Computed values

TiSiO₄ (space group P3̄m1, no. 164), at 4 GPa by r2SCAN -> effective mass of electrons 1.28 m_e
TaNbO₅ (space group Pmn2₁, no. 31), +3% biaxial strain in the (001) plane by LDA -> effective mass of electrons 0.64 m_e
thortveitite-type Sc₂Si₂O₇, -1% biaxial strain in the (001) plane by PBE -> effective mass of electrons 2.06 m_e
Ba₂ScTaO₆ (space group Pmm2, no. 25), -2% biaxial strain in the (010) plane by PBEsol (remark: doubtful) -> effective mass of electrons 0.41 m_e
K₂Na₂GeSe₄ (space group Fddd, no. 70) by PBE -> effective mass of electrons 0.25 m_e
SrPbTi2O6 (space group Imm2), +3% uniaxial strain along [001] by PBE+U -> effective mass of electrons 0.98 m_e
BaAlGaO₃Cl₂ (space group P6̄2c, no. 190) by AM05 -> effective mass of electrons 0.36 m_e
BaSrZr₂O₆ (space group Amm2, no. 38), +1.5% uniaxial strain along [010] by PBEsol (remark: doubtful: differences from other cells or methods may come from unequal k-meshes, smearings or other settings) -> effective mass of electrons 0.53 m_e